r2SCAN predicts that C-segregated Ru(0001)/TaN(0001) coincidence interface, with TaN in the WC prototype and Ta-terminated (1 solute per 1.01 nm², 16:13 surface unit cell match, twist angle 13.9°, TaN strain 2.2% and 2.2%) (remark: not checked against measurements; an idealized interface, with no sites tried inside the TaN; the host has moments that may be an artifact; the conductor would break within itself first) has a free-surface segregation energy from an interstitial site in bulk Ru (negative if bound) (solute on the TaN fracture surface) of -2.50 eV. r2SCAN predicts that C at the (11-21)[1-100] symmetric tilt grain boundary in hcp Ru (one solute atom per 0.84 nm²) (remark: not checked against measurements; the host has moments that may be an artifact) has a free-surface segregation energy from an interstitial site in bulk Ru (negative if bound) (solute left where the cleavage finds it) of -1.64 eV. r2SCAN predicts that N at the coincidence interface of Ru(0001) with N-terminated TiN(111) (1 solute per 1.01 nm², 16:13 surface unit cell match, twist angle 13.9°, TiN strain 0.3% and 0.3%) (remark: not checked against measurements; an idealized interface, with no sites tried inside the TiN) has a free-surface segregation energy from an interstitial site in bulk Ru (negative if bound) (solute on the Ru fracture surface) of -3.08 eV. r2SCAN predicts that B at the coincidence interface of Ru(0001) with β-Si3N4(0001) (one solute atom per 1.58 nm², matched at 25:3 surface cells, rotated by 30°, Si3N4 strained by 2.6% and 2.6%) (remark: not checked against measurements; an idealized interface, with no sites tried inside the Si3N4; includes a transfer of charge that parted faces wouldn't have) has a free-surface segregation energy from an interstitial site in bulk Ru (negative if bound) (solute on the Si3N4 fracture surface) of -0.65 eV.